{"formula": "m-ZrO2", "case": "F interstitial defect", "xc": "DD-RSH-CAM", "remark": "a lower state may be missing; a further charge may be stable; this method missed its lab check", "lowest stable charge [e]": -1}
{"formula": "OH-terminated α-cristobalite SiO2(101), 4.9 single SiOH/nm²", "case": "reaction Ta-O-H* + Hf(NMe2)4 → Ta-O-Hf(NMe2)3* + HNMe2 (next cycle's ligand exchange; following O-H* + TaCl5 → O-TaCl4* + HCl and then O-TaCl4* + H2O → O-TaCl3(OH)* + HCl and then O-TaCl3(OH)* + H2O → O-TaCl2(OH)2* + HCl and then O-TaCl2(OH)2* + H2O → O-TaCl(OH)3* + HCl and then O-TaCl(OH)3* + H2O → O-Ta(OH)4* + HCl; the grafted Ta is bonded to one O and one OH of the surface), 1.63 nm² simulation cell", "xc": "r²SCAN+rVV10", "remark": "not checked against measurements", "reaction energy (from the separated reactants to the separated products) [eV]": -1.68, "reaction energy (from the separated reactants to the adsorbed products, before desorption) [eV]": -2.50, "desorption energy of the gaseous product [eV]": 0.82}
{"formula": "gaseous SbEt3", "case": "name: triethylantimony", "xc": "ωB97X-D3(BJ)", "zero-point energy [eV]": 5.367}
{"formula": "CO on fluorinated wurtzite ZnO(10-10) with 11.9 F/nm²", "case": "non-dissociative adsorption, θ = 0.75 nm⁻²", "xc": "r²SCAN+rVV10", "remark": "the surface is metastable, as it has a lower form; a bond of the surface opens", "deformation energy of the surface [eV]": 4.86, "deformation energy of the adsorbate [eV]": 0.88, "interaction energy of the deformed adsorbate and surface [eV]": -6.17, "nonlocal dispersion term of the adsorption energy [eV]": -0.20, "zero-point energy change on adsorption [eV]": 0.12, "highest harmonic wavenumber of the adsorbate [cm-1]": 1470}
{"formula": "amorphous InGaZnO4 (cooled at 270 K/ps)", "case": "O atom (bonded to 1 In and 3 Zn; 2.55 Å from the defect) at an O vacancy (charge 0; the missing O was bonded to 1 In and 3 Zn; nearest metals In at 1.4 Å, Zn at 1.7 Å, Zn at 2.1 Å, Zn at 2.4 Å and Ga at 3.7 Å)", "xc": "LAK on r²SCAN geometries", "remark": "such values missed their lab check; a learned potential made the glass", "quadrupole coupling C_Q of ¹⁷O [MHz]": 3.91}
{"formula": "*CH3NC(CH3)NCH → *CH3NC(CH3)NC + *H over Rh(111)", "xc": "rev-vdW-DF2", "remark": "not checked against measurements", "reaction energy (each species adsorbed separately) [eV]": -0.21}
{"formula": "amorphous HfO2 with 6.7 OH/nm²", "case": "reaction SiPh(OMe)3 → SiPh(OMe)2* + OMe* (SiPh(OMe)3 = trimethoxy(phenyl)silane), 1.19 nm² periodic slab model", "xc": "HSE06-D3(BJ)//r²SCAN+rVV10", "remark": "r2SCAN+rVV10 missed its lab check on barriers; a lower path may exist; a proton moves first, over the path's highest saddle; one patch of a glass that a learned potential made; other bonds change too", "transition-state energy (relative to the separated reactants, after a proton's move) [eV]": -1.79}
{"formula": "reaction Mo(Cp)* + O* → Mo* + cyclo[CH(O)CHCHCHCH]* on Mo(110)", "xc": "harmonic transition-state theory on r²SCAN+rVV10//rev-vdW-DF2", "remark": "the same calculation in rev-vdW-DF2 missed its lab check on barriers; the saddle has no imaginary mode on a rigid slab; the saddle is only one stage's, and another may be higher; a lower path, on which other bonds change too, may exist; the barrier may be far too high, as the path may not begin at the reactant's lowest pose; DFT didn't follow the whole path", "log10 of the forward rate constant in s⁻¹ (200 °C, per site at unit coverages)": -13.7, "log10 of the forward rate constant in s⁻¹ (300 °C, per site at unit coverages)": -9.2, "log10 of the forward rate constant in s⁻¹ (400 °C, per site at unit coverages)": -6.1, "log10 of the backward rate constant in s⁻¹ (300 °C, per site at unit coverages)": 6.4}
{"formula": "reactant-side complex (gas-phase oxidative addition, NiCl2 + SiH4 → NiH(SiH3)Cl2)", "case": "spin multiplicity 3", "xc": "ωB97X-D3(BJ)", "entropy at 298 K and 1 bar relative to the separated reactants [J/(mol K)]": -95.2, "total Hirshfeld charge on the first reactant's atoms [e]": -0.17, "net spin population on the first reactant's atoms": 1.92}
{"formula": "(110) face of silicon with one hydrogen atom chemisorbed on each outermost atom", "case": "band of the symmetric Si-C stretch of CH3 bonded to Si (one mode per cell) at the reacting site after the step Si-H* + SiMe3(NMe2) → Si-SiMe3* + HNMe2, slab model with a cell area of 1.3 nm²", "xc": "rev-vdW-DF2", "remark": "the product may have lower forms", "mean length of the stretching bonds [Å]": 1.887}
{"formula": "gas-phase dissociation SiMe(NCO)⁻ → SiMe + NCO⁻", "xc": "ωB97M-V//ωB97X-D3(BJ)", "remark": "not checked against measurements", "dissociation energy at 0 K [eV]": 2.14}
{"formula": "the gas-phase dissociative ionization e⁻ + Ti(NH2)2(NMe2)2 → Ti(NH2)2(NMe2) + NMe2⁺ + 2 e⁻", "xc": "PBE0-D3(BJ)//ωB97X-D3(BJ)", "remark": "not checked against measurements; a ground state's spin is unsure; the ion is taken intact, though it has a lower isomer", "thermochemical threshold energy at 0 K [eV]": 11.79}
{"formula": "a-In-Ga-O (cation ratio In:Ga = 3:1)", "case": "H atom (neighbours Ga at 1.57 Å (which has 3 O); nearest O at 2.71 and 2.86 Å) at an O vacancy holding one H (charge +1; as H on metal; the missing O was bonded to 2 In and 1 Ga; nearest metals Ga at 1.8 Å, In at 2.6 Å, In at 2.6 Å, Ga at 2.9 Å and In at 3.6 Å)", "xc": "r2SCAN", "remark": "such values missed their lab check, which had only other elements; a learned potential made the glass", "quadrupole coupling C_Q of ²H [MHz]": 0.071, "field-gradient asymmetry η": 0.14}
{"formula": "the fourth transition state in the aqueous oxidation of the In-N bond of In(OH)2(H2O)-NH2 (a cluster model of InN) by Br2", "case": "3 further explicit waters, etchant at 1 mol/L, multistep oxidation; at this point: In-N breaks", "xc": "ωB97M-V/SMD//B3LYP-D4", "In-N Wiberg bond order (bond to the leaving group)": 0.06, "intrinsic atomic orbital charge on the central In [e]": 1.42, "intrinsic atomic orbital charge on the leaving N [e]": -0.69}
{"formula": "aqueous reaction H2O + H14Si9 (SMILES [SiH2]1[SiH]2[SiH2][SiH]3[SiH2][SiH]1[SiH2][SiH]3[SiH2]2) → H16OSi9 (SMILES O[SiH]1[SiH2][SiH]2[SiH2][SiH]([SiH3])[SiH2][SiH]1[SiH2]2)", "case": "1 M undissociated species in pure water, implicit solvent only", "xc": "ωB97M-V/C-PCM//B3LYP-D4", "remark": "checked against only a few measurements", "Gibbs energy of reaction at 25 °C [kJ/mol]": -38.5}
{"formula": "atomic N adsorbed on Si-terminated hexagonal MoSi2(10-11)", "xc": "r²SCAN+rVV10//rev-vdW-DF2", "remark": "the same calculation in rev-vdW-DF2 missed its lab check", "formation energy (against NH3(g) and H2(g)) [eV]": 0.50}
{"formula": "bare (110) face of InP", "case": "F atom (bonded to P of the surface) of reacted F2 (split into F (on P) and F (on In)), at a coverage of 0.68/nm²", "xc": "PBEsol ΔSCF on r²SCAN+rVV10 geometries", "remark": "its lab check passed, but had no case like this; other products may be lower", "core-level F 1s binding energy (from the vacuum level of the adsorbate-free surface, calibrated to one measured line) [eV]": 690.72}
{"formula": "amorphous multicomponent oxide with In, Ga and Zn cations in a mole ratio of 3:1:2", "case": "In atom (bonded to 4 O; 3.89 Å from the defect) at interstitial H (charge -1; as a hydroxyl; nearest metals Zn at 2.5 Å, Ga at 2.6 Å, Zn at 2.6 Å, Zn at 2.6 Å and In at 2.7 Å)", "xc": "HSE06 on r²SCAN geometries", "remark": "such values missed their lab check, which had only other elements; a learned potential made the glass; it may ionize in a larger cell; metals trap two of the electrons, and in HSE06 such forms are almost never as stable as charge +1; includes a lasting rearrangement of the glass; the sign means little, as η is near 1", "quadrupole coupling C_Q of ¹¹⁵In [MHz]": 299}
{"formula": "homogeneous gas reaction in which BBr3 and BH3 swap ligands to yield BHBr2 and BH2Br", "xc": "PW6B95-D3(BJ)//ωB97X-D3(BJ)", "remark": "not checked against measurements", "transition-state enthalpy at 298 K (relative to the separated reactants, singlet path, step 2 of 2) [kJ/mol]": -29.6}
{"formula": "dissociation of adsorbed SiHOC(CH3)(CHC(CH3)(O)) into adsorbed acetylacetonate (acac) and adsorbed SiH on the Ni/Si-terminated (111) surface of NiSi", "case": "acac: acetylacetonate", "xc": "r²SCAN+rVV10//rev-vdW-DF2", "remark": "the same calculation in rev-vdW-DF2 missed its lab check", "activation barrier from the adsorbed reactant [eV]": 0.52}
{"formula": "the reaction CHCCC* → CHC* + C2* on Al-terminated Al3Ta(110)", "xc": "rev-vdW-DF2", "remark": "this method missed its lab check", "activation barrier from the adsorbed reactant [eV]": 1.63}
{"formula": "diamond (C)", "case": "F hopping between interstitial positions, path: the lowest for long-range travel, charge +1", "xc": "r2SCAN", "remark": "a change of spin could lower the barrier; this method missed its lab check", "lowest principal value of the saddle's elastic dipole less the ground state's orientation average (positive if it expands the crystal) [eV]": -17.0, "middle principal value of the saddle's elastic dipole less the ground state's orientation average (positive if it expands the crystal) [eV]": 12.0, "highest principal value of the saddle's elastic dipole less the ground state's orientation average (positive if it expands the crystal) [eV]": 18.9}
{"formula": "elementary step cyclo[CH(SiCl3)CHCHCHCH]* → cyclo[CH(SiCl2)CHCHCHCH]* + Cl* over Si-terminated IrSi(011) (lattice parameters b < a < c)", "xc": "optB88-vdW//rev-vdW-DF2", "remark": "not checked against measurements", "reaction energy (each species adsorbed separately) [eV]": -1.60}
{"formula": "the gas-phase ion-pair formation e⁻ + InMe2(iBu) → InMe2⁻ + iBu⁺ (rearranged) + e⁻", "xc": "B2GP-PLYP-D3(BJ)//ωB97X-D3(BJ)", "remark": "not checked against measurements", "thermochemical threshold energy at 0 K [eV]": 7.78}
{"formula": "rutile SnO2", "case": "H interstitial defect neighboring substitutional In on the Sn site, ground-state configuration in each charge state", "xc": "DD-r²SCAN", "remark": "the supercell may bias an open shell's anisotropy; not checked against measurements", "slope of the formation energy with tensile biaxial strain in the (001) plane (charge +1, Fermi level at the valence band top) [meV/%]": -123, "slope of the formation energy with tensile strain under uniaxial stress along [100] (charge +1, Fermi level at the valence band top, minimum over orientations) [meV/%]": -51, "slope of the formation energy with tensile strain under uniaxial stress along [100] (charge +1, Fermi level at the valence band top, maximum over orientations) [meV/%]": 2}
{"formula": "gaseous Ru(CO)4(PMe3)", "case": "name: tetracarbonyl(trimethylphosphine)ruthenium", "xc": "ωB97X-D3(BJ)", "shortest Ru-C distance (center to ligand) [Å]": 1.926, "longest Ru-C distance (center to ligand) [Å]": 1.936, "Ru-P distance [Å]": 2.324, "smallest C-Ru-C angle [degrees]": 93, "largest C-Ru-C angle [degrees]": 120, "smallest C-Ru-P angle [degrees]": 87}
{"formula": "Y-doped antipolar orthorhombic Pbca ZrO2 with 6.25% Y on the cation sites and 1.56% charge-compensating O vacancies on the O sites", "case": "polar-phase (001) in-plane lattice, ε∥ = +1%, this phase in its lowest-energy epitaxial orientation, single quasirandom Zr30Y2O63 supercell", "xc": "HSE06 on r²SCAN+rVV10 geometries", "remark": "not checked against measurements", "highest filled level relative to the polar Pca21 film's (aligned at the anions) [eV]": -0.11, "lowest empty level relative to the polar Pca21 film's (aligned at the anions) [eV]": 0.02}
{"formula": "3C-SiC", "sg": "No. 216", "case": "carbon divacancy, ground-state configuration in each charge state", "xc": "r2SCAN", "remark": "not checked against measurements", "lowest principal value of the elastic dipole (positive if it expands the crystal) (charge +1, Fermi level at the valence band top) [eV]": -24.6, "middle principal value of the elastic dipole (positive if it expands the crystal) (charge +1, Fermi level at the valence band top) [eV]": -1.4, "highest principal value of the elastic dipole (positive if it expands the crystal) (charge +1, Fermi level at the valence band top) [eV]": 15.0}
{"formula": "bismuth-doped Hf0.5Zr0.5O2 in the polar Pca2_1 phase, Bi on 18.8% of cation sites with compensating V_O on 4.69% of O sites", "case": "fully relaxed, single Hf13Zr13Bi6O61 SQS", "xc": "HSE06", "remark": "not checked against measurements", "lattice constant a [Å]": 5.312, "lattice constant b [Å]": 5.136, "lattice constant c [Å]": 5.163}
{"formula": "gas-phase reaction MoO2I → MoOI + O", "xc": "rev-vdW-DF2//PBE0-D3(BJ)", "remark": "not checked against measurements", "reaction enthalpy at 298 K [kJ/mol]": 686.0}
{"formula": "CuAu-I ordered InGaAs2", "sg": "P-4m2", "case": "Sn on In's site, In and Ga in alternate (001) planes (the real alloy is mostly random), charge +1, atom: As with 2 Ga at 2.52 Å, 1 Sn at 2.62 Å and 1 In at 2.65 Å, 2.6 Å from the defect", "xc": "PBEsol ΔSCF on r²SCAN geometries", "remark": "such values missed their lab check; one k-point can split like atoms by about 0.3 eV", "core-level As 3d binding-energy shift (relative to the perfect crystal) [eV]": 0.46}
{"formula": "reaction Co(CO)3(NO)(g) + 2/3 Si3H8(g) → CoSi2(s) + 3 CO(g) + 1/6 H2(g) + NH3(g) + H2O(g)", "xc": "rev-vdW-DF2", "remark": "this method missed its lab check, putting depositions too far uphill", "electronic reaction energy [eV]": -2.25, "reaction free energy with each gas at 1 bar (200 °C) [eV]": -4.07, "reaction free energy with each gas at 1 bar (300 °C) [eV]": -4.49, "reaction free energy with each gas at 1 bar (400 °C) [eV]": -4.90}